DFT results

Q: What does r²SCAN give for the (001) surface of KCuZrSe3 (Cmcm)?
A: The surface energy γ is 0.40 J m⁻².

Task: estimate the r2SCAN+rVV10 result for the (0001) surface of CsScW2O8 (P-3m1).
Answer: surface energy γ 0.28 J m⁻²

Task: estimate the r²SCAN result for the (101) surface plane of ZrPdGe (Pnma, #62).
Answer: surface energy γ 1.97 J m⁻²

Q: What does r2SCAN+rVV10 give for the (10-11) surface plane of NaGeSbTe3 (P3m1, #156)?
A: The surface energy γ is 0.37 J m⁻².

Q: What does r²SCAN give for the (100) surface of BaSrMo2O6 (Fm-3m)?
A: The surface energy γ is 1.33 J m⁻².

Task: estimate the r²SCAN result for the (100) surface plane of Pr2PdGa7 (P-4m2, #115).
Answer: surface energy γ 0.97 J m⁻²

Q: What does r2SCAN+rVV10 give for the (132) surface of Al5As3Se3 (Pmm2)?
A: The surface energy γ is 0.85 J m⁻².

Task: estimate the r²SCAN result for the (10-13) surface plane of CaHf2P3 (P-3m1, #164).
Answer: surface energy γ 0.99 J m⁻²

Task: estimate the r²SCAN result for the (510) surface of Ta3Nb7 (C2/m).
Answer: surface energy γ 2.32 J m⁻²

Q: What does r²SCAN give for the (102) surface plane of tetragonal Zr2Cu?
A: The surface energy γ is 1.90 J m⁻².

Q: What does r²SCAN give for the (0001) surface plane of Ra3CdO4 (R-3c, #167)?
A: The surface energy γ is 0.38 J m⁻².

Q: What does r²SCAN give for the (100) surface plane of CaGa2S4 (P21/c, #14)?
A: The surface energy γ is 0.47 J m⁻².

Task: estimate the r²SCAN result for the (001) surface plane of MnCo2Al4 (I4/mmm, #139).
Answer: surface energy γ 1.47 J m⁻²

Q: What does r²SCAN give for the (112) surface of Ta2Ni9Cu (P4/mmm)?
A: The surface energy γ is 2.54 J m⁻².

Q: What does r²SCAN give for the (110) surface plane of Li3ZnNb4O12 (P1, #1)?
A: The surface energy γ is 1.06 J m⁻².

Task: estimate the r²SCAN result for the (001) surface plane of Ca2Au7Al3 (P2/m, #10).
Answer: surface energy γ 0.97 J m⁻²

Q: What does r2SCAN+rVV10 give for the (310) surface plane of MgZn2S3 (Cmc21, #36)?
A: The surface energy γ is 0.66 J m⁻².

Task: estimate the r2SCAN+rVV10 result for the (210) surface of half-Heusler ScNiBi (F-43m) (no spin).
Answer: surface energy γ 1.61 J m⁻²

Q: What does PBEsol give for the (130) surface plane of Li6Au (Cmcm, #63)?
A: The surface energy γ is 0.59 J m⁻².

Q: What does r²SCAN give for the (100) surface plane of Sr2P2S6 (P21/c, #14)?
A: The surface energy γ is 0.26 J m⁻².

Q: What does r2SCAN+rVV10 give for the (01-12) surface plane of Rb3CuSe2 (R-3c, #167)?
A: The surface energy γ is 0.32 J m⁻².

Task: estimate the r²SCAN result for the (110) surface plane of LiTaSiO5 (P21/c, #14).
Answer: surface energy γ 1.16 J m⁻²

Task: estimate the r2SCAN+rVV10 result for the (100) surface plane of Zn2Sn2SbAs3 (C2, #5).
Answer: surface energy γ 0.78 J m⁻²

Q: What does r2SCAN+rVV10 give for the (111) surface of BaSe3 (P-421m)?
A: The surface energy γ is 0.49 J m⁻².